Computed values

| Compound | Space group | Functional | Remark | E_f [eV per atom] | experiment |
|---|---|---|---|---|---|
| Cu2O2Pb | C2/c | WC | - | -0.7 | - |
| AgW | Pm-3m | r²SCAN+rVV10 | - | 1.3 | - |
| bixbyite gadolinium oxide | - | r2SCAN meta-GGA | doubtful: it includes the strain energy of another functional's geometry | -3.7 | formation enthalpy = -1819.6 kJ/mol (298.15 K) |
| NbO3Sr | Imma | DFT (PBE) | - | -2.9 | - |
| LaNaO6Ti2 | P4/mmm | r²SCAN+D3(BJ) | - | -3.4 | - |
| SrCo2CO | Fmmm | DFT (PBE) | - | -0.5 | - |
| Co3PdGe4 | Pm | DFT (PBE) | - | -0.2 | - |
| AgCs2I6In double perovskite | - | DFT (PBEsol) | - | -1.1 | - |
| AgCoGe4Ni2 | Pm | DFT (PBEsol) | - | -0.2 | - |
| HfO6PbSrZr | R3m | DFT (PBE) | - | -2.9 | - |
| CrO9Sr2V2 | Cc | PBE+U | - | -2.6 | - |
| AlAs2CaNa | Pmmm | PET-OMat-S (machine-learned potential) | doubtful: it relaxed to a cell whose proportions differ from the given one's by over 8% | -0.1 | - |
| CoCuO6Sr2 | P4/mmm | DFT (PBE) | doubtful: it includes the strain energy of another functional's geometry | -1.7 | - |
| Co8TaTi3 | R3m | PET-OMat-S (machine-learned potential) | - | -0.3 | - |
| Ta3Mo2C5 | Immm | r²SCAN+SOC | doubtful: it includes the strain energy of another functional's geometry | -0.4 | - |
| CuTi2W2 | Cm | DFT-LDA | doubtful: it includes the strain energy of another functional's geometry | 0.1 | - |
| perovskite cadmium metastannate | - | MACE-MPA-0 (machine-learned potential) | - | -1.6 | - |
| ordered Sn0.625Si0.375 | P-43m | DFT (PBEsol) | - | 0.1 | - |
| Pd3PtGe2Sn2 | Pm | SevenNet-l3i5 (machine-learned potential) | - | -0.5 | - |
| ordered Cd0.5Zn0.5S0.75Se0.25 | Pmm2 | PET-MAD-S 1.6+D3(BJ) (machine-learned potential) | - | -0.9 | - |
| Sn2GeSi | Pm | SevenNet-0 (machine-learned potential) | - | 0.1 | - |
| Co2Ge8Ho5Ni15 | Amm2 | DFT (PBE) | - | -0.5 | - |
| Ag3CdSnZn3 | Pmm2 | SevenNet-0 (machine-learned potential) | - | 0.0 | - |
| Hf2N8Si3Zr | P1 | DFT (PBE) | doubtful: it includes the strain energy of another functional's geometry | -1.3 | - |